DFT (PBEsol) run on trigonal TiSi5C6 [P3m1, #156] finished: second-order elastic constant C13 = 84.89 GPa, second-order elastic constant C33 = 453.7 GPa, second-order elastic constant C44 = 53.00 GPa, ν_VRH = 0.283, longitudinal sound velocity vl (polycrystalline) = 10.25 km s⁻¹, S-wave velocity of the polycrystalline material = 5.637 km s⁻¹
BEEF-vdW run on MgZn2Se3 [P3m1] finished: second-order elastic constant C13 = 28.95 GPa, second-order elastic constant C33 = 92.19 GPa, second-order elastic constant C44 = 18.21 GPa, ν_VRH = 0.308, longitudinal sound velocity vl (polycrystalline) = 4.269 km s⁻¹, S-wave velocity of the polycrystalline material = 2.248 km s⁻¹
HSE06 hybrid DFT run on tetragonal Ga2CdTi [P4/mmm, #123] finished: second-order elastic constant C13 = 61.47 GPa, second-order elastic constant C33 = 190.1 GPa, second-order elastic constant C44 = 41.17 GPa, ν_VRH = 0.278, longitudinal sound velocity vl (polycrystalline) = 4.821 km s⁻¹, S-wave velocity of the polycrystalline material = 2.675 km s⁻¹
HSE06 hybrid DFT run on tetragonal GaPd2Pt [P4/mmm, #123] finished: second-order elastic constant C13 = 173.0 GPa, second-order elastic constant C33 = 246.0 GPa, second-order elastic constant C44 = 80.85 GPa, ν_VRH = 0.371, longitudinal sound velocity vl (polycrystalline) = 4.439 km s⁻¹, S-wave velocity of the polycrystalline material = 2.012 km s⁻¹
DFT (PBEsol) run on tetragonal TlAgSiSe4 [I-4, #82] finished: second-order elastic constant C13 = 24.51 GPa, second-order elastic constant C33 = 44.02 GPa, second-order elastic constant C44 = 20.99 GPa, ν_VRH = 0.277, longitudinal sound velocity vl (polycrystalline) = 3.030 km s⁻¹, S-wave velocity of the polycrystalline material = 1.684 km s⁻¹
DFT (PBEsol) run on Gd2AsN [P4/mmm] finished: second-order elastic constant C13 = 36.23 GPa, second-order elastic constant C33 = 225.1 GPa, second-order elastic constant C44 = 55.02 GPa, largest local magnetic moment (spin contribution) = 6.954 μB, ν_VRH = 0.214, longitudinal sound velocity vl (polycrystalline) = 4.804 km s⁻¹
HSE06 hybrid DFT run on tetragonal AlCuPt2 [I4/mmm, #139] finished: second-order elastic constant C13 = 178.8 GPa, second-order elastic constant C33 = 256.0 GPa, second-order elastic constant C44 = 102.1 GPa, ν_VRH = 0.330, longitudinal sound velocity vl (polycrystalline) = 4.679 km s⁻¹, S-wave velocity of the polycrystalline material = 2.357 km s⁻¹
DFT (PBEsol) run on Ba2PtSe [R-3m] finished: second-order elastic constant C13 = 33.25 GPa, second-order elastic constant C33 = 60.45 GPa, second-order elastic constant C44 = 30.51 GPa, ν_VRH = 0.289, longitudinal sound velocity vl (polycrystalline) = 3.198 km s⁻¹, S-wave velocity of the polycrystalline material = 1.743 km s⁻¹
DFT (PBEsol) run on rhombohedral CdNiBa2 [R3m, #160] finished: second-order elastic constant C13 = 7.54 GPa, second-order elastic constant C33 = 19.38 GPa, second-order elastic constant C44 = 4.49 GPa, ν_VRH = 0.391, longitudinal sound velocity vl (polycrystalline) = 2.127 km s⁻¹, S-wave velocity of the polycrystalline material = 0.901 km s⁻¹
HSE06 hybrid DFT run on PdCu2Ga [P4/mmm] finished: second-order elastic constant C13 = 123.8 GPa, second-order elastic constant C33 = 170.7 GPa, second-order elastic constant C44 = 66.70 GPa, ν_VRH = 0.358, longitudinal sound velocity vl (polycrystalline) = 4.611 km s⁻¹, S-wave velocity of the polycrystalline material = 2.166 km s⁻¹
DFT (PBEsol) run on Ba2ScAgO4 [P4/mmm] finished: second-order elastic constant C13 = 45.77 GPa, second-order elastic constant C33 = 199.5 GPa, second-order elastic constant C44 = 14.40 GPa, ν_VRH = 0.331
DFT (PBEsol) run on rhombohedral LiLuSSe [R-3m, #166] finished: second-order elastic constant C13 = 43.93 GPa, second-order elastic constant C33 = 82.94 GPa, second-order elastic constant C44 = 34.45 GPa, ν_VRH = 0.351, longitudinal sound velocity vl (polycrystalline) = 3.747 km s⁻¹, S-wave velocity of the polycrystalline material = 1.796 km s⁻¹
DFT (PBEsol) run on tetragonal Ni2CuMo [I-4m2, #119] finished: second-order elastic constant C13 = 210.6 GPa, second-order elastic constant C33 = 287.5 GPa, second-order elastic constant C44 = 122.8 GPa, direction-averaged Drude plasma frequency = 3.620 eV, ħω_p,ab = 4.251 eV, ωp ∥ c = 1.785 eV
HSE06 hybrid DFT run on tetragonal ZnRh2Ta [I4/mmm, #139] finished: second-order elastic constant C13 = 205.9 GPa, second-order elastic constant C33 = 336.5 GPa, second-order elastic constant C44 = 125.0 GPa, ν_VRH = 0.320, longitudinal sound velocity vl (polycrystalline) = 5.347 km s⁻¹, S-wave velocity of the polycrystalline material = 2.752 km s⁻¹
DFT (PBEsol) run on ScInN2 [P-3m1] finished: second-order elastic constant C13 = 100.2 GPa, second-order elastic constant C33 = 379.9 GPa, second-order elastic constant C44 = 108.9 GPa, ν_VRH = 0.238, longitudinal sound velocity vl (polycrystalline) = 7.421 km s⁻¹, S-wave velocity of the polycrystalline material = 4.349 km s⁻¹
DFT (PBEsol) run on CsBe4As3 [P4/mmm] finished: second-order elastic constant C13 = 24.13 GPa, second-order elastic constant C33 = 76.51 GPa, second-order elastic constant C44 = 34.65 GPa, ν_VRH = 0.205, longitudinal sound velocity vl (polycrystalline) = 4.683 km s⁻¹, S-wave velocity of the polycrystalline material = 2.851 km s⁻¹